When the aqueous cleavage of the Si-O bond of Si(OH)3-OSn(OH)3 (a cluster model of a silicate of Sn) by water (3 further explicit waters, in pure water, an alternative to the lowest path found, associative path) is calculated with PBE0-D3(BJ)/SMD//B3LYP-D4 (remark: this method missed its lab check; the metal has fewer neighbors than in many solids, so may react far more easily than its film; the metal may hold too few waters; forms with a further bridge, which can be much lower, were left out), the maximum Gibbs energy rise from the reactants or any minimum to a later transition state at 25 °C is 66.6 kJ/mol.
When the attack of two HF molecules in water that cleaves the Ti–O bond of Ti(OH)$_3$-OTi(OH)$_3$ (a molecular model of TiO$_2$) (3 additional explicit water molecules, 1 M preassociated etchant, incoming ligand binds to the metal first) is calculated with ωB97M-V/C-PCM//B3LYP-D4 (remark: this method missed its lab check; the metal has fewer neighbors than in many solids, so may react far more easily than its film; the metal may hold too few waters; ωB97M-V's barriers on metals are below measured ones; forms with a further bridge, which can be much lower, were left out), the maximum Gibbs energy rise from the reactants or any minimum to a later transition state at 25 °C is 62.4 kJ/mol and the decadic logarithm of the Eyring–Polanyi rate per bond in s⁻¹ at 25 °C with the pre-formed etchant complex at 1 mol dm⁻³ is 1.9.
When the Si-N bond-breaking step in wet etching of SiCN (modeled by the Si(CH$_2$SiH$_3$)(OH)$_2$-NHSiH$_3$ cluster) by liquid water (extra explicit H2O: 3, medium: pure water, mechanism: direct with no adduct) is calculated with LC-ωPBE-D3(BJ)/SMD//B3LYP-D4 (remark: this method missed its lab check; ωB97M-V's Si-N barriers are far below those from measured etch rates), the maximum Gibbs energy rise from the reactants or any minimum to a later transition state at 25 °C is 95.5 kJ/mol and the log₁₀(k$_{TST}$/s⁻¹) per bond (pure H₂O, 25 °C) is -3.9.
We ran ωB97M-V/SMD//B3LYP-D4 on the Si-O bond-breaking step in wet etching of SiO$_2$ (modeled by the Si(OH)$_3$-OSiH$_3$ cluster) by liquid water (1 further explicit water, in pure water, an alternative to the lowest path found, associative path) (remark: this method missed its lab check) and found that its maximum Gibbs energy rise from the reactants or any minimum to a later transition state at 25 °C is 116.6 kJ/mol.
When F⁻-mediated splitting of Ge(SiH$_3$)(OH)$_2$-SiH$_3$ (SiGe model cluster) at its Ge–Si bond under aqueous conditions (1 further explicit water, etchant at 1 mol/L, an alternative to the lowest path found, associative path) is calculated with r2SCAN-D4/SMD//B3LYP-D4 (remark: this method missed its lab check; with so few waters the separated reactants lie too high, so the etchant seems too reactive; ωB97M-V's barriers for Ge and SiGe are far above those from measured etch rates), the maximum Gibbs energy rise from the reactants or any minimum to a later transition state at 25 °C is 90.1 kJ/mol.
We ran ωB97M-V/C-PCM//B3LYP-D4 on the aqueous cleavage of the Ge-Ge bond of Ge(GeH3)(OH)2-GeH3 (a cluster model of germanium) by two HF (alternative to the most favorable pathway found, direct with no intermediate adduct, 3 additional explicit H₂O, 1 M preformed etchant complex) (remark: this method missed its lab check; ωB97M-V's barriers for Ge and SiGe are far above those from measured etch rates) and found that its maximum Gibbs energy rise from the reactants or any minimum to a later transition state at 25 °C is 152.9 kJ/mol.
We ran ωB97M-V/C-PCM//B3LYP-D4 on the aqueous cleavage of the Sn-O bond of Sn(OH)3-OGa(OH)2(H2O) (a cluster model of an oxide of In, Ga, Zn or Sn, such as IGZO or ITO) by acid hydrolysis with H3O⁺ (explicit solvation by 3 extra waters, 1 molar etchant, hydrolytic mechanism) (remark: this method missed its lab check; the metal has fewer neighbors than in many solids, so may react far more easily than its film; the metal may hold too few waters; ωB97M-V's barriers on metals are below measured ones; forms with a further bridge, which can be much lower, were left out) and found that its maximum Gibbs energy rise from the reactants or any minimum to a later transition state at 25 °C is 43.7 kJ/mol and its log10 of the reaction rate per bond in 1/s from the Eyring equation at 25 °C with 1 M etchant is 5.1.
When the wet-etch reaction in which aqueous HF$_2$⁻ breaks the Si-Si bond of silicon modeled as a Si(SiH$_3$)F$_2$-SiH$_3$ cluster (3 added explicit waters, c(etchant) = 1 mol/L, along the associative path) is calculated with ωB97M-V/SMD//B3LYP-D4 (remark: this method missed its lab check), the maximum Gibbs energy rise from the reactants or any minimum to a later transition state at 25 °C is 56.3 kJ/mol, the log10 of the reaction rate per bond in 1/s from the Eyring equation at 25 °C with 1 M etchant is 2.9 and the log_10 of the per-bond second-order Eyring rate constant (M⁻¹ s⁻¹) at 25 °C in the dilute limit is 3.4.
We ran ωB97M-V/SMD//B3LYP-D4 on the aqueous cleavage of the In-P bond of In(OH)2(H2O)-PH2 (a cluster model of InP) by H2SO4 (3 further explicit waters, etchant at 1 mol/L, its parts already together, an alternative to the lowest path found, a path on which the metal first binds the new group) (remark: this method missed its lab check; the metal has fewer neighbors than in many solids, so may react far more easily than its film; the metal may hold too few waters; ωB97M-V's barriers on metals are below measured ones) and found that its maximum Gibbs energy rise from the reactants or any minimum to a later transition state at 25 °C is 92.6 kJ/mol.
When the aqueous cleavage of the Si-O bond of Si(OH)3-OSiH3 (a cluster model of SiO2) by F⁻ (3 further explicit waters, etchant at 1 mol/L, associative path) is calculated with ωB97M-V/SMD//B3LYP-D4 (remark: this method missed its lab check), the maximum Gibbs energy rise from the reactants or any minimum to a later transition state at 25 °C is 57.1 kJ/mol, the log10 of the reaction rate per bond in 1/s from the Eyring equation at 25 °C with 1 M etchant is 2.8 and the log_10 of the per-bond second-order Eyring rate constant (M⁻¹ s⁻¹) at 25 °C in the dilute limit is 2.8.
We ran DLPNO-CCSD(T)/CBS//B3LYP-D4 plus ωB97M-V/SMD solvation on the reaction of Si(OH)$_3$-Cl with aqueous H$_3$O⁺ that breaks the Si-Cl bond by acid hydrolysis (3 added explicit waters, c(etchant) = 1 mol/L, along the associative path) (remark: this method missed its lab check; probably too high, as the hydronium must stay beside the bond) and found that its maximum Gibbs energy rise from the reactants or any minimum to a later transition state at 25 °C is 70.1 kJ/mol and its log10 of the reaction rate per bond in 1/s from the Eyring equation at 25 °C with 1 M etchant is 0.5.
We ran r2SCAN-D4/SMD//B3LYP-D4 on Si-Si oxidation in the Si(SiH$_3$)$_2$(OH)-SiH$_3$ silicon cluster model by H$_2$O$_2$(aq) (microsolvated by 3 additional H2O, c(etchant) = 1 mol/L, oxidation in multiple steps) (remark: this method missed its lab check) and found that its maximum Gibbs energy rise from the reactants or any minimum to a later transition state at 25 °C is 67.1 kJ/mol and its log10 of the reaction rate per bond in 1/s from the Eyring equation at 25 °C with 1 M etchant is 1.0.
When the aqueous cleavage of the Si-Si bond of SiH(OSiH3)2-SiH3 (a cluster model of silicon's native oxide) by HF (3 additional explicit water molecules, 1 M etchant, associative pathway, not the lowest path found) is calculated with r2SCAN-D4/SMD//B3LYP-D4 (remark: this method missed its lab check), the maximum Gibbs energy rise from the reactants or any minimum to a later transition state at 25 °C is 84.5 kJ/mol.
We ran ωB97M-V/C-PCM//B3LYP-D4 on the aqueous cleavage of the Si-Si bond of Si(SiH3)2(OH)-SiH3 (a cluster model of silicon) by water (no further explicit waters, etchant at 1 mol/L, direct path with no adduct) (remark: this method missed its lab check) and found that its maximum Gibbs energy rise from the reactants or any minimum to a later transition state at 25 °C is 149.4 kJ/mol and its log₁₀(k$_{TST}$/s⁻¹) per bond (pure H₂O, 25 °C) is -13.4.
We ran PBE0-D3(BJ)/SMD//B3LYP-D4 on the aqueous cleavage of the P-O bond of [PH(O)2-OCH2CH3]⁻ by OH⁻ (3 added explicit waters, c(etchant) = 1 mol/L, along the associative path) (remark: this method missed its lab check; continuum solvation is poor at so high a charge) and found that its maximum Gibbs energy rise from the reactants or any minimum to a later transition state at 25 °C is 121.4 kJ/mol and its log10 of the reaction rate per bond in 1/s from the Eyring equation at 25 °C with 1 M etchant is -8.5.
We ran PBE0-D3(BJ)/SMD//B3LYP-D4 on F⁻-mediated splitting of SiH$_3$-GeH$_3$ (SiGe model cluster) at its Si–Ge bond under aqueous conditions (3 added explicit waters, c(etchant) = 1 mol/L, along the associative path) (remark: this method missed its lab check; ωB97M-V's barriers for Ge and SiGe are far above those from measured etch rates) and found that its maximum Gibbs energy rise from the reactants or any minimum to a later transition state at 25 °C is 76.6 kJ/mol and its log10 of the reaction rate per bond in 1/s from the Eyring equation at 25 °C with 1 M etchant is -0.6.